First-principles data

Ta₂Ru₃IrAl₂ [P4mm, tetragonal] was studied in DFT-PBEsol, where its density of states within about 0.2 eV of the Fermi level equals 0.501 states/eV per atom, its shear modulus (Hill average) equals 85.64 GPa, its Young's modulus (Hill average) equals 230.5 GPa, its elastic constant C11 equals 317.3 GPa, its elastic constant C12 equals 187.4 GPa and its elastic constant C13 equals 230.9 GPa.

Within DFT-HSE06, BaLaCd₂Sn₂ [P3̄m1, trigonal] (on the lattice of BaLaAu2Sn2) is found to have a density of states within about 0.2 eV of the Fermi level of 0.401 states/eV per atom.

Within DFT-PBEsol, Ru₂RhAl₃ [Cmmm, orthorhombic] is found to have a density of states within about 0.2 eV of the Fermi level of 0.647 states/eV per atom.

Within vdW-DF3-opt1, RhPt₂Al₂ [P3̄m1, trigonal] is found to have a density of states within about 0.2 eV of the Fermi level of 0.218 states/eV per atom.

Within r2SCAN+D3(BJ)-ATM, VTiSiC₃ [P3m1, trigonal] is found to have a density of states within about 0.2 eV of the Fermi level of 0.396 states/eV per atom.

Within r2SCAN+D3(BJ), Nb₄AuC₂S [P6̄m2, hexagonal] is found to have a density of states within about 0.2 eV of the Fermi level of 0.355 states/eV per atom.

BaPdGe₃ [I4mm, tetragonal] was studied in vdW-DF-C09, where its density of states within about 0.2 eV of the Fermi level equals 0.377 states/eV per atom.

SrMoAsO₆ [P312, trigonal] was studied in LAK, where its density of states within about 0.2 eV of the Fermi level equals 0.295 states/eV per atom.

Zr2Au2GaAl [P-6m2] was studied in SG4, where its density of states within about 0.2 eV of the Fermi level equals 0.762 states/eV per atom.

Within DFT-PBEsol, K₂SnTaO₆ [Fm3̄m, cubic] is found to have a density of states within about 0.2 eV of the Fermi level of 0.506 states/eV per atom, a shear modulus (Hill average) of 91.37 GPa, a Young's modulus (Hill average) of 230.5 GPa, an elastic constant C11 of 333.2 GPa, an elastic constant C12 of 75.12 GPa and an elastic constant C44 of 72.31 GPa.

YIr₂Zn [R3m, rhombohedral] was studied in DFT-HSE06, where its density of states within about 0.2 eV of the Fermi level equals 0.381 states/eV per atom and its mean Fermi velocity equals 5.733 10⁵ m/s.

NiMoO3 [R-3] was studied in r2SCAN+rVV10, where its density of states within about 0.2 eV of the Fermi level equals 0.295 states/eV per atom, its spin polarisation near the Fermi level equals 76.84 % and its largest spin moment on one atom equals 1.480 μB.

Ti₂N (dititanium nitride) [Pmmn, orthorhombic] was studied in HSEsol, where its density of states within about 0.2 eV of the Fermi level equals 0.502 states/eV per atom.

Ti₂RhPtGa₂ [P6̄m2, hexagonal] (+1.6% biaxial strain in the (0001) plane) was studied in DFT-HSE06, where its density of states within about 0.2 eV of the Fermi level equals 0.327 states/eV per atom, its energy relative to the unstrained cell equals 8.212 meV/atom and its mean in-plane stress, positive in tension equals 5.817 GPa.

Within DFT-r2SCAN, W3MoC4 [Pmm2] is found to have a density of states within about 0.2 eV of the Fermi level of 0.156 states/eV per atom.

In2Al2N3As [Pm] was studied in DFT-r2SCAN, where its density of states within about 0.2 eV of the Fermi level equals 0.111 states/eV per atom.